CuInSn2 (P-3m1)
functional: DFT (PBEsol)
enthalpy of formation: -0.01 eV/atom